First-principles data

When a N atom occupying a P lattice site (N_P) in zinc-blende AlP (No. 216) (site fraction 1/16) is calculated with PBE, the substitutional energy is -0.16 eV.

We ran LDA on a W atom occupying a Ti lattice site (W_Ti) in Ti2HfCN2 (No. 164) (site fraction 1/8) and found that its substitutional energy is 2.36 eV.

When an Al atom occupying a Si lattice site (Al_Si) in ZnSiN2 (No. 160) (site fraction 1/7) is calculated with PBEsol, the substitutional energy is -0.67 eV.

We ran LDA on a S atom occupying a Se lattice site (S_Se) (6-fold site) in Ge3Sc2Se3Te3 (No. 2) (site fraction 1/9) and found that its substitutional energy is -0.23 eV.

We ran PBE on a Cl atom occupying a C lattice site (Cl_C) in NbMoCN (No. 156) (site fraction 1/9) and found that its substitutional energy is 4.27 eV.

When a Pb atom occupying an In lattice site (Pb_In) (site 1 of 5) in In5AlAs6 (No. 156) (site fraction 1/15) is calculated with rev-vdW-DF2 (remark: doubtful: it includes the strain energy of another functional's geometry), the substitutional energy is 1.12 eV.

When a Hf atom occupying a Ti lattice site (Hf_Ti) in ZrTiC2 (No. 166) (site fraction 1/7) is calculated with PET-OMAD-S (machine-learned potential), the substitutional energy is -0.20 eV.

When an In atom occupying a Si lattice site (In_Si) (site 1 of 2) in SnGe3Si2N8 (No. 6) (site fraction 1/4) is calculated with PET-OMat-S (machine-learned potential), the substitutional energy is 3.82 eV.